PBE gives Mg4SnPbO8 in F-43m a unit-cell parameter a of 8.753 Å.

PBEsol predicts that indium replacing silicon in zinc blende SiGe in F-43m (1 in 27) has a unit-cell parameter a of 5.560 Å, a mean dopant-site bond length (CN = 4) of 2.546 Å and a ΔV/V (per-atom volumes) of 1.071 %.